First-principles data

LAK on r2SCAN geometries gives an O atom (bonded to 3 In; 2.67 Å from the defect) at interstitial H (charge -1; as a hydroxyl; nearest metals Ga at 2.6 Å, In at 2.6 Å, In at 2.6 Å, Ga at 3.1 Å and In at 3.2 Å) in amorphous In-Ga oxide (In:Ga = 1:1) (remark: such values missed their lab check; a learned potential made the glass; it may ionize in a larger cell; metals trap two of the electrons, and in HSE06 such forms are almost never as stable as charge +1; includes a lasting rearrangement of the glass) a NQCC C_Q for ¹⁷O of 4.88 MHz. LAK on r2SCAN geometries predicts that an O atom (bonded to 1 Ga and 2 Zn; 3.30 Å from the defect) at an O vacancy holding one H (charge +1; as H on metal; the missing O was bonded to 3 Ga and 1 Zn; nearest metals Ga at 1.8 Å, Ga at 2.0 Å, Ga at 2.4 Å, Zn at 2.6 Å and Ga at 3.6 Å) in amorphous In-Ga-Zn oxide (In:Ga:Zn = 1:4:1) (remark: such values missed their lab check; a learned potential made the glass) has a NQCC C_Q for ¹⁷O of 4.20 MHz. r2SCAN meta-GGA predicts that an O atom (of a hydroxyl; neighbours Ga at 1.87 Å (which has 4 O), In at 2.26 Å (5 O), In at 2.45 Å (5 O); H at 1.032 Å; 1.03 Å from the defect) at interstitial H (charge -1; as a hydroxyl; nearest metals Ga at 2.3 Å, Ga at 2.4 Å, In at 2.7 Å, In at 2.8 Å and In at 3.0 Å) in amorphous In-Ga-Zn oxide (In:Ga:Zn = 2:3:1) (remark: such values missed their lab check; a learned potential made the glass; metals trap two of the electrons, and in HSE06 such forms are almost never as stable as charge +1; includes a lasting rearrangement of the glass) has a NQCC C_Q for ¹⁷O of 3.80 MHz and an asymmetry ηQ of the quadrupole coupling tensor of 0.62. LAK on r2SCAN geometries predicts that an O atom (bonded to 4 Zn; 2.51 Å from the defect) at an O vacancy with one H 2.2 Å away (charge -1; as H on metal; the missing O was bonded to 1 In and 3 Zn; the metals nearest to the vacant site are Zn at 1.6 Å, In at 1.9 Å, Zn at 2.1 Å, Zn at 2.2 Å and Zn at 3.2 Å) in a-In-Zn-O (cation ratio In:Zn = 1:3) (remark: such values missed their lab check; a learned potential made the glass; the structure isn't a minimum in HSE06; it may ionize in a larger cell; metals trap two of the electrons, and in HSE06 such forms are almost never as stable as charge +1) has a NQCC C_Q for ¹⁷O of 2.68 MHz. r2SCAN meta-GGA predicts that an O atom (of a hydroxyl; neighbours In at 2.26 Å (which has 5 O), In at 2.26 Å (6 O), In at 2.30 Å (5 O); H at 1.020 Å; 1.02 Å from the defect) at interstitial H (charge +1; as a hydroxyl; nearest metals In at 2.6 Å, In at 2.6 Å, In at 2.6 Å, In at 2.8 Å and Zn at 2.8 Å) in a-In-Zn-O (cation ratio In:Zn = 5:1) (remark: such values missed their lab check; a learned potential made the glass; includes a lasting rearrangement of the glass; the sign means little, as η is near 1) has a NQCC C_Q for ¹⁷O of -3.46 MHz and an asymmetry ηQ of the quadrupole coupling tensor of 0.92. HSE06 on r2SCAN geometries predicts that an O atom (bonded to 4 In; 3.11 Å from the defect) at interstitial H (charge -1; as H on metal; nearest metals In at 1.8 Å, In at 2.6 Å, In at 2.9 Å, In at 3.0 Å and In at 3.1 Å) in amorphous indium gallium zinc oxide with an atomic ratio of In:Ga:Zn = 10:1:1 (remark: such values missed their lab check; a learned potential made the glass; the structure isn't a minimum in HSE06; usually not the lowest form at this charge) has a NQCC C_Q for ¹⁷O of -2.35 MHz. r2SCAN meta-GGA gives an O atom (bonded to 1 Ga and 2 Zn; 3.34 Å from the defect) (the higher in coupling of 2 such) at an O vacancy (charge 0; the missing O was bonded to 1 Ga and 3 Zn; nearest metals Zn at 1.5 Å, Zn at 1.6 Å, Zn at 1.9 Å, Ga at 1.9 Å and Zn at 3.7 Å) in a-Ga-Zn-O (cation ratio Ga:Zn = 1:1) (remark: such values missed their lab check; a learned potential made the glass) a NQCC C_Q for ¹⁷O of 5.41 MHz and an asymmetry ηQ of the quadrupole coupling tensor of 0.29. r2SCAN meta-GGA predicts that an O atom (bonded to 3 In and 1 Zn; 3.16 Å from the defect) at an O vacancy holding one H (charge +1; as H on metal; the missing O was bonded to 3 In; nearest metals In at 1.9 Å, In at 2.3 Å, In at 2.6 Å, Zn at 3.3 Å and Zn at 3.3 Å) in a-In-Zn-O (cation ratio In:Zn = 1:1) (remark: such values missed their lab check; a learned potential made the glass; includes a lasting rearrangement of the glass) has a NQCC C_Q for ¹⁷O of 2.74 MHz and an asymmetry ηQ of the quadrupole coupling tensor of 0.61. HSE06 on r2SCAN geometries predicts that an O atom (bonded to 1 In, 1 Ga and 1 Zn; 3.64 Å from the defect) at an O vacancy holding one H (charge -1; as H on metal; the missing O was bonded to 1 In, 2 Ga and 1 Zn; nearest metals Ga at 1.8 Å, Ga at 2.2 Å, In at 2.5 Å, Ga at 3.0 Å and Zn at 3.2 Å) in amorphous In-Ga-Zn oxide (In:Ga:Zn = 3:2:1) (remark: such values missed their lab check; a learned potential made the glass; it may ionize in a larger cell; metals trap two of the electrons, and in HSE06 such forms are almost never as stable as charge +1; includes a lasting rearrangement of the glass) has a NQCC C_Q for ¹⁷O of 4.65 MHz. r2SCAN meta-GGA predicts that an O atom (bonded to 3 Ga; 3.32 Å from the defect) at an O vacancy with one H 2.3 Å away (charge -1; as H on metal; the missing O was bonded to 3 Ga; the metals nearest to the vacant site are Ga at 1.0 Å, Ga at 1.7 Å, Ga at 3.0 Å, Ga at 3.5 Å and Ga at 3.6 Å) in amorphous Ga2O3 (remark: such values missed their lab check; a learned potential made the glass; metals trap two of the electrons; includes a lasting rearrangement of the glass) has a NQCC C_Q for ¹⁷O of 5.45 MHz and an asymmetry ηQ of the quadrupole coupling tensor of 0.56. HSE06 on r2SCAN geometries gives an O atom (bonded to 4 Zn; 2.79 Å from the defect) at an O vacancy with one H 3.1 Å away (charge -1; as H on metal; the missing O was bonded to 1 In, 1 Ga and 2 Zn; the metals nearest to the vacant site are In at 1.7 Å, In at 2.1 Å, Zn at 2.2 Å, Ga at 2.7 Å and Zn at 3.2 Å) in amorphous indium gallium zinc oxide with an atomic ratio of In:Ga:Zn = 1:1:2 (remark: such values missed their lab check; a learned potential made the glass; metals trap two of the electrons, and in HSE06 such forms are almost never as stable as charge +1; includes a lasting rearrangement of the glass) a NQCC C_Q for ¹⁷O of -1.41 MHz. HSE06 on r2SCAN geometries predicts that an O atom (bonded to 3 Ga; to 1 In and 2 Ga without the defect; 3.50 Å from the defect) at an O vacancy holding two H (charge +2; as one H on metal and a hydroxyl; the missing O was bonded to 2 In and 1 Ga; nearest metals Ga at 1.9 Å, In at 2.3 Å, In at 2.4 Å, In at 3.4 Å and Ga at 3.5 Å) in a-In-Ga-O (cation ratio In:Ga = 1:2) (remark: such values missed their lab check; a learned potential made the glass; includes a lasting rearrangement of the glass) has a NQCC C_Q for ¹⁷O of 4.91 MHz.